First-principles data

The complex formed by Mg incorporated on the Zr sublattice and C incorporated on the O sublattice in monoclinic zirconium oxide in P2₁/c, no. 14 (charge +1, spin 1/2, on the O site with 3 Zr at a mean 2.09 Å, about C1 symmetry, nucleus: Zr with 7 O at 2.05 to 2.30 Å, 3.0 Å from the atom with the most spin) was studied in r²SCAN on HSE06 geometries (remark: this charge is never the stable one; the isotropic part is numerically unsure by about 3 MHz; the isotropic part lacks core polarization; in a test radical the isotropic part was over 25% off the all-electron value), where its isotropic ⁹¹Zr hyperfine coupling a equals -23.2 MHz.